DFT results

- Mn4Fe2Si3Ge3 (Imm2, No. 44): HSE06 computed E_g 0.0 eV
- YNi3Zn2 (P6/mmm, No. 191): r2SCAN cell volume per atom 14 Å³/atom
- SrCaO2 (P4/nmm), 4 + 4 superlattice: HSE06 computed E_g 4.8 eV
- TaRu5Al4 (P4/mmm, No. 123): MS0 ΔE_f -0.8 eV atom⁻¹
- Sn5PbTe6 (P-31m, No. 162): HSE06 bulk elastic modulus 41 GPa
- LaPtSbO6 (P312, No. 149): TASK (remark: doubtful) orientationally averaged effective hole mass (harmonic average) 2.278 m_e
- BaSF (C2/m, No. 12): PBEsol (remark: without LO-TO splitting) top zone-centre optical mode 497 cm^-1
- InAlSe2Te (Cm, No. 8), +0.8% isotropic strain within the (001) plane: r2SCAN+D3(BJ) cell volume per atom 26 Å³/atom
- CaPtGa (P63/mmc): PBEsol bulk elastic modulus 71 GPa
- TiNbMoZn (P4mm), -1% uniaxial strain along [001]: r2SCAN computed E_g 0.0 eV
- Hf2ZrN4 (C2/m, No. 12): RPA@r2SCAN alloy formation enthalpy from the C2/m parent compounds Hf3N4 and Zr3N4 2.515 meV per atom
- Ba2NiSbO6 (Fm-3m, No. 225): BLYP (remark: doubtful: the average over energy may be far from the value at the Fermi level itself, and can even change the other way) electronic density of states near the Fermi level (within about 0.4 eV) 0.536 states/eV per atom
- Zr2SSeTe2 (Pm, No. 6): BEEF-vdW electronic density of states near the Fermi level (within about 0.2 eV) 0.201 states/eV per atom
- hcp Fe (P63/mmc), +0.75% shear strain between [0001] and [1-100]: PET-OMat-S (machine-learned potential) frequency of the lowest Γ-point optical mode (negative values denote imaginary frequencies) 253.0 cm^-1
- YScGa2N4 (P4/mmm, No. 123): PET-OMat-S (machine-learned potential) frequency of the lowest Γ-point optical mode (negative values denote imaginary frequencies) -187.7 cm^-1
- KAuC2 (P42/mmc): r2SCAN frequency of the lowest Γ-point optical mode (negative values denote imaginary frequencies) 24.99 cm^-1, mean electronic dielectric constant ε_∞ 3.962, directionally averaged long-wavelength refractive index 1.990, optical birefringence (extraordinary minus ordinary) -0.367